First-principles data

When the gas-phase dissociative electron attachment e⁻ + ZrCl(OMe)2 → ZrCl(OMe)⁻ + OCH3 is calculated with B2GP-PLYP-D3(BJ)//ωB97X-D3(BJ) (remark: not checked against measurements), the 0 K thermochemical threshold energy is 4.27 eV. We ran r2SCAN-D4//ωB97X-D3(BJ) on dissociative electron capture by gaseous RuO2Br to give RuO2 + Br⁻ (remark: not checked against measurements) and found that its 0 K thermochemical threshold energy is 0.08 eV. We ran ωB97M-V//ωB97X-D3(BJ) on the dissociative (e,2e) reaction of gas-phase IrO2Br leading to neutral IrOBr and the O⁺ ion (remark: not checked against measurements) and found that its 0 K thermochemical threshold energy is 18.50 eV. We ran ωB97M-V//ωB97X-D3(BJ) on the gas-phase ion-pair formation e⁻ + GaH2Et → GaHEt⁺ + H⁻ + e⁻ (remark: not checked against measurements) and found that its 0 K thermochemical threshold energy is 8.93 eV. We ran CCSD(T)//ωB97X-D3(BJ) on the gas-phase dissociative ionization e⁻ + HfF4(NH3) → HfF4⁺ + NH3 + 2 e⁻ (remark: not checked against measurements) and found that its 0 K thermochemical threshold energy is 15.36 eV. When the dissociative (e,2e) reaction of gas-phase WF2Cl2 leading to neutral WF2Cl and the Cl⁺ ion is calculated with r2SCAN-D4//ωB97X-D3(BJ) (remark: not checked against measurements), the 0 K thermochemical threshold energy is 16.90 eV. We ran B2GP-PLYP-D3(BJ)//ωB97X-D3(BJ) on the gas-phase ion-pair formation e⁻ + NbF5(OH2) → NbF4(OH2)⁺ + F⁻ + e⁻ (remark: not checked against measurements) and found that its 0 K thermochemical threshold energy is 9.31 eV. When the gas-phase dipolar dissociation e⁻ + RuI(CO)3 → RuI(CO)2⁻ + CO⁺ + e⁻ is calculated with ωB97M-V//ωB97X-D3(BJ) (remark: not checked against measurements; unsure, as CCSD(T) disagrees), the 0 K thermochemical threshold energy is 12.91 eV. When the gas-phase dissociative electron attachment e⁻ + MoCpCl(CO)2 → MoCl(CO)2⁻ + Cp is calculated with r2SCAN-D4//ωB97X-D3(BJ) (remark: not checked against measurements; a ground state's spin is unsure), the 0 K thermochemical threshold energy is 1.34 eV. We ran PBE0-D3(BJ)//ωB97X-D3(BJ) on dissociative ionization of gaseous Ga(OAc)3 to Ga(OAc)2⁺ + OAc + 2e⁻ by electron impact (remark: not checked against measurements) and found that its 0 K thermochemical threshold energy is 10.78 eV. When the gas-phase dissociative ionization e⁻ + MgCp(SMe) → MgCp⁺ + SMe + 2 e⁻ is calculated with PBE0-D3(BJ)//ωB97X-D3(BJ) (remark: not checked against measurements), the 0 K thermochemical threshold energy is 9.76 eV. When the gas-phase dissociative electron attachment e⁻ + O2 → O⁻ + O (parent molecule: oxygen) is calculated with CCSD(T)//ωB97X-D3(BJ) (remark: not checked against measurements), the 0 K thermochemical threshold energy is 3.61 eV. When the gas-phase dissociative electron attachment e⁻ + ScEtCl2 → ScEtCl⁻ + Cl is calculated with ωB97M-V//ωB97X-D3(BJ) (remark: not checked against measurements), the 0 K thermochemical threshold energy is 4.41 eV. When dissociative ionization of gas-phase TiClI by electron impact to give TiCl⁺ + I + 2e⁻ is calculated with ωB97M-V//ωB97X-D3(BJ) (remark: not checked against measurements), the 0 K thermochemical threshold energy is 10.43 eV. We ran B2GP-PLYP-D3(BJ)//ωB97X-D3(BJ) on dissociative ionization of gas-phase SiCl2(OH) by electron impact to give SiCl(OH)⁺ + Cl + 2e⁻ (remark: not checked against measurements) and found that its 0 K thermochemical threshold energy is 12.01 eV. We ran PBE0-D3(BJ)//ωB97X-D3(BJ) on the gas-phase dissociative electron attachment e⁻ + Sn(OtBu) → Sn⁻ + OtBu (remark: not checked against measurements) and found that its 0 K thermochemical threshold energy is 1.88 eV. We ran ωB97M-V//ωB97X-D3(BJ) on the gas-phase dissociative ionization e⁻ + Co(CO)(NO)(SMe2) → Co(CO)(SMe2)⁺ + NO + 2 e⁻ (remark: not checked against measurements; spin-contaminated) and found that its 0 K thermochemical threshold energy is 7.33 eV. We ran B2GP-PLYP-D3(BJ)//ωB97X-D3(BJ) on the gas-phase ion-pair formation e⁻ + CH2(SiMe3)2 → (CH3)3SiCHSi(CH3)3⁺ (rearranged) + H⁻ + e⁻ (parent molecule: bis(trimethylsilyl)methane) (remark: not checked against measurements) and found that its 0 K thermochemical threshold energy is 9.67 eV. When the gas-phase dissociative electron attachment e⁻ + SeH(NCO) → Se(NCO)⁻ + H is calculated with CCSD(T)//ωB97X-D3(BJ) (remark: not checked against measurements), the 0 K thermochemical threshold energy is 0.38 eV. When the gas-phase dissociative ionization e⁻ + Si(NH2)(NMe2)2 → Si(NH2)(NMe2) + NMe2⁺ + 2 e⁻ is calculated with ωB97M-V//ωB97X-D3(BJ) (remark: not checked against measurements; a ground state's spin is unsure; the ion is taken intact, though it has a lower isomer), the 0 K thermochemical threshold energy is 10.53 eV. We ran ωB97M-V//ωB97X-D3(BJ) on the gas-phase dissociative electron attachment e⁻ + BH2(OMe) → BH2⁻ + OCH3 (remark: not checked against measurements; a ground state's spin is unsure) and found that its 0 K thermochemical threshold energy is 5.74 eV. We ran PBE0-D3(BJ)//ωB97X-D3(BJ) on dissociative electron attachment to gas-phase IrH3 yielding IrH2⁻ + H (remark: not checked against measurements; a ground state's spin is unsure) and found that its 0 K thermochemical threshold energy is 2.25 eV. When the gas-phase dissociative electron attachment e⁻ + ScCl3 → ScCl2⁻ + Cl is calculated with PBE0-D3(BJ)//ωB97X-D3(BJ) (remark: not checked against measurements), the 0 K thermochemical threshold energy is 3.70 eV. We ran CCSD(T)//ωB97X-D3(BJ) on the gas-phase dissociative electron attachment e⁻ + AlH(iPr) → Al(iPr) + H⁻ (remark: not checked against measurements) and found that its 0 K thermochemical threshold energy is 1.24 eV.